| Formula | Case | Method | Remark | Result |
|---|---|---|---|---|
| surface-hydroxylated m-HfO2(001) (7.6 OH_br/nm²) | surface O atom (bonded to 2 Hf, and to Al of the adsorbate; 0.4 Å below the adsorbate-free surface's top heavy atom) beside reacted AlCl3 (split into AlCl2 (on Hf and O) and Cl (on Hf)), surface coverage 0.95 nm⁻² | HSE06 ΔSCF on r2SCAN+rVV10 geometries | its lab check passed, but had no case like this; other products may be lower | O 1s binding energy (referenced to the vacuum level of the adsorbate-free surface, calibrated to one measured line) 535.45 eV; ΔE_B(O 1s) relative to the substrate line 0.14 eV |
| CH3-capped (101) facet of SiO2 in the α-cristobalite phase with 4.9 Si–CH3 bonds per nm² | O atom (in O4Ru; bonded to Ru, and to Si of the surface) of reacted RuO4 (turned into CH3O4Ru (with CH3 from the slab, on Si)), surface coverage 0.61 nm⁻² | r2SCAN ΔSCF on r2SCAN+rVV10 geometries | its lab check passed, but had no case like this; other products may be lower | O 1s binding energy (referenced to the vacuum level of the adsorbate-free surface, calibrated to one measured line) 536.52 eV; ΔE_B(O 1s) relative to the substrate line -0.30 eV; initial-state O 1s chemical shift referenced to the substrate signal 0.71 eV; O 1s core-level shift from the substrate line (final-state part only) -1.01 eV |